First-principles data

formula	space group	system	method	result
monoclinic ordered In$_{0.25}$Al$_{0.5}$Ga$_{0.25}$Sb$_{0.75}$As$_{0.25}$	Pm, No. 6	+2% biaxial (001) strain at constant perpendicular cell length	r2SCAN meta-GGA	nearest-neighbor distance averaged over all atoms 2.637 Å; minimum first-shell distance around Ga 2.632 Å; longest Ga bond length in the first coordination shell 2.745 Å
tetragonal TiO$_2$	I4$_1$/a, No. 88	with the lattice vectors of NbO$_2$	r2SCAN meta-GGA	nearest-neighbor distance averaged over all atoms 1.865 Å; average Ti-site bond length (6 nearest neighbors) 2.043 Å
cubic Al$_7$Ti	Fm$\bar{3}$m, No. 225	+2% biaxial (001) strain at constant perpendicular cell length	r2SCAN meta-GGA	nearest-neighbor distance averaged over all atoms 2.849 Å; minimum first-shell distance around Al 2.849 Å; longest Al bond length in the first coordination shell 2.877 Å
Bi2O2Te	I4/mmm	+1% uniaxial strain along [110], other dimensions held	HSE06 hybrid DFT	nearest-neighbor distance averaged over all atoms 2.555 Å; minimum first-shell distance around O 2.337 Å; longest O bond length in the first coordination shell 2.337 Å
eta-Sn$_4$Au	Ccce, No. 68	under +1.8% shear between [001] and [100]	r2SCAN meta-GGA	nearest-neighbor distance averaged over all atoms 2.890 Å; minimum first-shell distance around Sn 2.885 Å; longest Sn bond length in the first coordination shell 3.082 Å
HfCo4Zn2Ge	P4/mmm	on the lattice of HfRu4Zn2Ge	r2SCAN meta-GGA	nearest-neighbor distance averaged over all atoms 2.605 Å; average Co-site bond length (14 nearest neighbors) 2.821 Å
MnP-type NiSi	Pnma, No. 62	under +1.8% shear between [001] and [100]	r2SCAN meta-GGA	nearest-neighbor distance averaged over all atoms 2.264 Å; minimum first-shell distance around Ni 2.249 Å; longest Ni bond length in the first coordination shell 2.699 Å
orthorhombic Ru$_2$VTi$_3$Si$_4$	Amm2, No. 38	uniaxially strained by +3% along [010], zero transverse strain	r2SCAN meta-GGA	nearest-neighbor distance averaged over all atoms 2.463 Å; minimum first-shell distance around V 2.515 Å; longest V bond length in the first coordination shell 3.300 Å
cubic Al$_2$NiCo	Fm$\bar{3}$m, No. 225	with the lattice vectors of NiAgAl$_2$	r2SCAN meta-GGA	nearest-neighbor distance averaged over all atoms 2.619 Å; average Co-site bond length (8 nearest neighbors) 2.619 Å
trigonal ZnHg$_5$S$_4$Te$_2$	P3m1, No. 156	with the lattice vectors of Cd$_5$ZnS$_4$Te$_2$	GGA-PBEsol	nearest-neighbor distance averaged over all atoms 2.540 Å; average Hg-site bond length (4 nearest neighbors) 2.630 Å
hexagonal NbS$_2$	P$\bar{6}$m2, No. 187	under +3% shear between [11$\bar{2}$0] and [1$\bar{1}$00]	r²SCAN+D3(BJ)	nearest-neighbor distance averaged over all atoms 2.460 Å; minimum first-shell distance around S 2.458 Å; longest S bond length in the first coordination shell 2.483 Å
Co3Pt4Cu5	P3m1	+1.5% uniaxial strain along [11-20], other dimensions held	GGA-PBEsol	nearest-neighbor distance averaged over all atoms 2.527 Å; minimum first-shell distance around Co 2.387 Å; longest Co bond length in the first coordination shell 2.675 Å
V3CP	Cmcm	+1% biaxial strain in the (001) plane, other dimensions held	r2SCAN meta-GGA	nearest-neighbor distance averaged over all atoms 2.095 Å; minimum first-shell distance around V 1.976 Å; longest V bond length in the first coordination shell 2.086 Å
tetragonal ZnNiFe$_2$C	P4/mmm, No. 123	with the lattice vectors of Fe$_2$NiZnN	GGA-PBEsol	nearest-neighbor distance averaged over all atoms 2.014 Å; average C-site bond length (6 nearest neighbors) 1.865 Å
hexagonal ZnTe	P6$_4$22, No. 181	-3% biaxial (10$\bar{1}$0) strain at constant perpendicular cell length	HSE06 hybrid DFT	nearest-neighbor distance averaged over all atoms 2.637 Å; minimum first-shell distance around Zn 2.631 Å; longest Zn bond length in the first coordination shell 2.652 Å
tetragonal AlOs$_8$	I4/mmm, No. 139	with the lattice vectors of Fe$_8$Al	GGA-PBEsol	nearest-neighbor distance averaged over all atoms 2.380 Å; average first-shell bond length around the Os site 2.535 Å